| formula | space group | system | method | remark | result |
|---|---|---|---|---|---|
| Ta2AlC | P63/mmc | N migration by the interstitial mechanism, at the highest saddle for diffusion in three dimensions, N next to 6 Ta, host C displaced off the lattice sites | DFT (r2SCAN) | rough, from a coarse k-mesh | V_rel 9.9 Å^3 |
| CZr | Fm3̄m, No. 225 | Bᵢ migration, at the highest saddle for diffusion in three dimensions, B next to 2 C | DFT (r2SCAN) | rough, from a coarse k-mesh | V_rel 10.5 Å^3 |
| Si | - | gold–carbon defect pair (Au_Si–C_Si), in its lowest form at each charge | DD-r2SCAN | - | V_rel (q = 0) -21.8 Å^3; minimum dE_f/dε over defect orientations for biaxial tensile strain in the (001) plane, charge state 0 142 meV/%; (dE_f/dε_∥)_max over orientations, (001) biaxial strain, tension positive, q = 0 228 meV/%; strain derivative of the defect formation energy for uniaxial stress along [110] (tensile strain positive), charge state 0, minimum over defect orientations 21 meV/%; strain derivative of the defect formation energy for uniaxial stress along [110] (tensile strain positive), charge state 0, maximum over defect orientations 188 meV/% |
| ordered Hf₀.₅Zr₀.₅O₂ | Pc, No. 7 | aluminum–titanium defect pair (Al_Zr–Ti_Hf), an ordered alloy, in its lowest form at each charge | DD-r2SCAN | not checked against measurements | defect relaxation volume in charge state -1 at EF = E_VBM -5.0 Å^3; relaxation volume for q = -1, EF at the CBM -7.2 Å^3; biaxial strain coefficient of the formation energy ((001) plane, tensile strain positive) in charge state -1, Fermi energy at the valence-band maximum 106 meV/%; formation energy change per unit tensile strain under [100] uniaxial stress, q = -1, EF at the valence band maximum -22 meV/% |
| AsGa | - | nickel interstitial, in its lowest form at each charge | DD-r2SCAN | - | defect relaxation volume in charge state +1 at EF = E_VBM 7.0 Å^3; relaxation volume for q = +1, EF at the CBM 25.2 Å^3; lower bound over defect orientations of the formation energy change per unit tensile biaxial strain in the (001) plane, charge +1, Fermi level at VBM -70 meV/%; max. slope of formation energy vs. (001) biaxial tensile strain across orientational variants of the defect, q = +1, EF = VBM -21 meV/%; minimum ∂E_form/∂ε over orientations, uniaxial tension along [110] with lateral relaxation, charge state +1, Fermi level at Ev -35 meV/%; upper limit over orientations of the formation energy vs. tensile strain slope, uniaxial stress along [110], charge +1, Fermi energy at the valence band edge -10 meV/% |
| AlNTi₂ | P6₃/mmc, No. 194 | Cl bound to the N vacancy, Cl next to 6 Ti | DFT (r2SCAN) | rough, from a coarse k-mesh | V_rel 10.1 Å^3 |
| HfO₄Si | I4₁/amd, No. 141 | silicon–silicon defect pair (Si_Hf–Si_Hf), in its lowest form at each charge | DD-r2SCAN | not checked against measurements | defect relaxation volume in charge state -2 at EF = E_VBM 11.0 Å^3; relaxation volume for q = -2, EF at the CBM 3.2 Å^3; biaxial strain coefficient of the formation energy ((001) plane, tensile strain positive) in charge state -2, Fermi energy at the valence-band maximum -146 meV/%; minimum ∂E_form/∂ε over orientations, uniaxial tension along [100] with lateral relaxation, charge state -2, Fermi level at Ev -74 meV/%; upper limit over orientations of the formation energy vs. tensile strain slope, uniaxial stress along [100], charge -2, Fermi energy at the valence band edge -64 meV/% |
| GaN | - | fluorine–indium defect pair (F_N–In_Ga), in its lowest form at each charge | hybrid DFT (HSE06) | not checked against measurements | defect relaxation volume in charge state +2 at EF = E_VBM 13.2 Å^3; relaxation volume for q = +2, EF at the CBM 25.4 Å^3; biaxial strain coefficient of the formation energy ((001) plane, tensile strain positive) in charge state +2, Fermi energy at the valence-band maximum -302 meV/%; minimum ∂E_form/∂ε over orientations, uniaxial tension along [100] with lateral relaxation, charge state +2, Fermi level at Ev -118 meV/%; upper limit over orientations of the formation energy vs. tensile strain slope, uniaxial stress along [100], charge +2, Fermi energy at the valence band edge -95 meV/% |
| NTi₂ | P4₂/mnm, No. 136 | Heᵢ migration, at the highest saddle for diffusion along [001], He next to 4 Ti and 1 N | DFT (r2SCAN) | rough, from a coarse k-mesh | V_rel 3.1 Å^3 |
| Pt | Fm3̄m, No. 225 | helium interstitial, another low site, He next to 6 Pt, 1.97 Å from the nearest ideal Pt site | DFT (r2SCAN) | run without spin, though r2SCAN would give the crystal moments; rough, from a coarse k-mesh | V_rel 9.4 Å^3 |
| cubic AsB | F4̄3m, No. 216 | bromine interstitial, in the lowest form on its migration path | DFT (PBEsol) | not checked against measurements | defect relaxation volume in charge state +1 at EF = E_VBM 28.0 Å^3; relaxation volume for q = +1, EF at the CBM 26.9 Å^3 |
| C-type O₃Sc₂ | - | copper interstitial, in the lowest form on its migration path | hybrid DFT (HSE06) | a rival form or path lies close; not checked against measurements | defect relaxation volume in charge state +2 at EF = E_VBM 8.7 Å^3; relaxation volume for q = +2, EF at the CBM 11.3 Å^3 |
| α-quartz GeO₂ | P3₁21, No. 152 | nickel interstitial, in the lowest form on its migration path | DFT (PBEsol) | a rival form or path lies close; not checked against measurements | defect relaxation volume in charge state +2 at EF = E_VBM 4.5 Å^3; relaxation volume for q = +2, EF at the CBM 14.4 Å^3 |
| cubic Y2O3 | Ia-3 | interstitial Pd, in the lowest form on its migration path | hybrid DFT (HSE06) | not checked against measurements | defect relaxation volume in charge state +2 at EF = E_VBM 10.0 Å^3; relaxation volume for q = +2, EF at the CBM 19.2 Å^3 |
| zinc-blende BN | - | magnesium–magnesium defect pair (Mg_B–Mg_B), in its lowest form at each charge | hybrid DFT (HSE06) | the pair may not be bound; not checked against measurements | defect relaxation volume in charge state -2 at EF = E_VBM 20.8 Å^3; relaxation volume for q = -2, EF at the CBM 19.7 Å^3; lower bound over defect orientations of the formation energy change per unit tensile biaxial strain in the (001) plane, charge -2, Fermi level at VBM -851 meV/%; max. slope of formation energy vs. (001) biaxial tensile strain across orientational variants of the defect, q = -2, EF = VBM -752 meV/%; minimum ∂E_form/∂ε over orientations, uniaxial tension along [110] with lateral relaxation, charge state -2, Fermi level at Ev -431 meV/%; upper limit over orientations of the formation energy vs. tensile strain slope, uniaxial stress along [110], charge -2, Fermi energy at the valence band edge -327 meV/% |
| β-Ga2O3 | C2/m | Li on Ga's site next to Zr on Ga's site, in its lowest form at each charge | hybrid DFT (HSE06) | not checked against measurements | V_rel (q = 0) 8.7 Å^3 |
| AlN | - | boron–calcium defect pair (B_Al–Ca_Al), in its lowest form at each charge | DD-r2SCAN | not checked against measurements | defect relaxation volume in charge state +1 at EF = E_VBM 8.4 Å^3; relaxation volume for q = +1, EF at the CBM 15.4 Å^3; biaxial strain coefficient of the formation energy ((001) plane, tensile strain positive) in charge state +1, Fermi energy at the valence-band maximum -132 meV/%; minimum ∂E_form/∂ε over orientations, uniaxial tension along [100] with lateral relaxation, charge state +1, Fermi level at Ev -92 meV/%; upper limit over orientations of the formation energy vs. tensile strain slope, uniaxial stress along [100], charge +1, Fermi energy at the valence band edge 41 meV/% |
| α-quartz O₂Si | - | magnesium–hydrogen defect pair (Mg_Si–Hᵢ), in its lowest form at each charge | hybrid DFT (HSE06) | not checked against measurements | V_rel (q = 0) 29.4 Å^3 |
| MgO | - | titanium–hydrogen defect pair (Ti_Mg–Hᵢ), in its lowest form at each charge | DD-r2SCAN | not checked against measurements | V_rel (q = 0) 8.2 Å^3 |
| cassiterite (O₂Sn) | - | aluminum–aluminum defect pair (Al_Sn–Al_Sn), in its lowest form at each charge | DFT (r2SCAN) | the pair may not be bound; not checked against measurements | defect relaxation volume in charge state -2 at EF = E_VBM -14.4 Å^3; relaxation volume for q = -2, EF at the CBM -31.5 Å^3; biaxial strain coefficient of the formation energy ((001) plane, tensile strain positive) in charge state -2, Fermi energy at the valence-band maximum 146 meV/%; formation energy change per unit tensile strain under [100] uniaxial stress, q = -2, EF at the valence band maximum 29 meV/% |
| β-N₄Si₃ | P6₃/m, No. 176 | aluminum–carbon defect pair (Al_Si–C_N), in its lowest form at each charge | DFT (r2SCAN) | not checked against measurements | V_rel (q = 0) 5.6 Å^3; strain derivative of the formation energy in charge state 0 under tensile biaxial strain in the (001) plane -309 meV/%; strain derivative of the defect formation energy for uniaxial stress along [100] (tensile strain positive), charge state 0, minimum over defect orientations -106 meV/%; strain derivative of the defect formation energy for uniaxial stress along [100] (tensile strain positive), charge state 0, maximum over defect orientations -66 meV/% |
| O₄SiZr | I4₁/amd, No. 141 | manganese interstitial, in the lowest form on its migration path | DFT (PBEsol) | not checked against measurements | V_rel (q = 0) 10.3 Å^3 |
| zinc-blende InP | F-43m | C on P's site next to a vacancy of P, in its lowest form at each charge | DD-r2SCAN | - | V_rel (q = 0) -30.5 Å^3; minimum dE_f/dε over defect orientations for biaxial tensile strain in the (001) plane, charge state 0 86 meV/%; (dE_f/dε_∥)_max over orientations, (001) biaxial strain, tension positive, q = 0 168 meV/%; strain derivative of the defect formation energy for uniaxial stress along [110] (tensile strain positive), charge state 0, minimum over defect orientations 26 meV/%; strain derivative of the defect formation energy for uniaxial stress along [110] (tensile strain positive), charge state 0, maximum over defect orientations 126 meV/% |
| Co | P6₃/mmc, No. 194 | Cᵢ migration, ferromagnetic, at the highest saddle for diffusion in three dimensions, C next to 4 Co | RPBE | rough, from a coarse k-mesh | V_rel 8.8 Å^3 |
| α-Al₂O₃ | R3̄c, No. 167 | calcium–vacancy defect pair (Ca_Al–Va_Al), in its lowest form at each charge | hybrid DFT (HSE06) | not checked against measurements | defect relaxation volume in charge state -3 at EF = E_VBM 18.5 Å^3; relaxation volume for q = -3, EF at the CBM -6.1 Å^3 |
| monoclinic O₂Zr | P2₁/c, No. 14 | lanthanum–nitrogen defect pair (La_Zr–N_O), in its lowest form at each charge | DD-r2SCAN | not checked against measurements | defect relaxation volume in charge state +1 at EF = E_VBM 16.9 Å^3; relaxation volume for q = +1, EF at the CBM 17.2 Å^3 |
| bcc Fe | Im-3m | Ir on Fe's site | DFT (PBEsol) | the same calculation in RPBE missed its lab check | V_rel 6.0 Å^3; slope of the defect formation energy versus biaxial strain in the (110) plane (tensile positive) -105 meV/%; formation energy change per unit tensile strain under [100] uniaxial stress -26 meV/% |
| Ge | - | carbon–tin defect pair (C_Ge–Sn_Ge), in its lowest form at each charge | hybrid DFT (HSE06) | - | V_rel (q = 0) -17.5 Å^3; strain derivative of the formation energy in charge state 0 under tensile biaxial strain in the (001) plane 103 meV/%; strain derivative of the defect formation energy for uniaxial stress along [110] (tensile strain positive), charge state 0, minimum over defect orientations 46 meV/%; strain derivative of the defect formation energy for uniaxial stress along [110] (tensile strain positive), charge state 0, maximum over defect orientations 55 meV/% |
| o-HfO₂ | Pca2₁, No. 29 | scandium–tantalum defect pair (Sc_Hf–Ta_Hf), in its lowest form at each charge | hybrid DFT (HSE06) | not checked against measurements | defect relaxation volume in charge state -1 at EF = E_VBM -0.4 Å^3; relaxation volume for q = -1, EF at the CBM -1.8 Å^3 |
| rhombohedral LaAlO3 | R-3c | interstitial Ar, in the lowest form on its migration path | DFT (r2SCAN) | rough, as the host's stress is far from linear; a rival form or path lies close; not checked against measurements | V_rel (q = 0) 28.4 Å^3 |
| 4H-SiC | P63mc | vanadium (V, which isn't a vacancy) on Si's site next to a vacancy of C, in its lowest form at each charge | HSEsol | not checked against measurements | defect relaxation volume in charge state -1 at EF = E_VBM -1.8 Å^3; relaxation volume for q = -1, EF at the CBM -2.1 Å^3; biaxial strain coefficient of the formation energy ((001) plane, tensile strain positive) in charge state -1, Fermi energy at the valence-band maximum -111 meV/%; formation energy change per unit tensile strain under [100] uniaxial stress, q = -1, EF at the valence band maximum -44 meV/% |
| cubic CaF₂ | - | silicon interstitial, in the lowest form on its migration path | DFT (PBEsol) | a rival form or path lies close; not checked against measurements | V_rel (q = 0) 31.2 Å^3 |